crystal  case  functional  remark  result
a-SiO₂ with a surface fluorine concentration of 4.1 at./nm²  etch step (*O)3SiF + CH3F(g) → (*O)2SiF2 + *OCH3 (CH3F breaking the Si-O back bond), at the Si that starts bonded to F at 1.56, O at 1.61, O at 1.62 and O at 1.64 Å, whose 1.61 Å bond breaks, 1.45 nm² cell  rev-vdW-DF2//r2SCAN+rVV10  not checked against measurements; one patch of a glass that a learned potential made; one site of one small amorphous model; the surface is metastable, as it has a lower form  ΔE_ads prior to reaction (< 0 when bound) -0.31 eV; energy change on forming the product from the separated reactants at the most favourable site identified -1.34 eV
cassiterite (tin(IV) oxide)  interstitial Co diffusion, path: the lowest for long-range travel along one line, charge +3  DFT (r2SCAN)  a change of spin could lower the barrier; the supercell may bias an open shell's anisotropy; not checked against measurements  E_m(ΔV/V_0 = -1.5%, hydrostatic strain) 1.091 eV; E_m(ΔV/V_0 = +1.5%, hydrostatic strain) 0.938 eV; hopping barrier for (001) biaxial strain of -2% 1.157 eV; hopping barrier for (001) biaxial strain of +2% 0.865 eV; minimum hopping barrier among orientations at ε = -1% under uniaxial stress σ ∥ [100] 1.105 eV; minimum hopping barrier among orientations at ε = +1% under uniaxial stress σ ∥ [100] 1.076 eV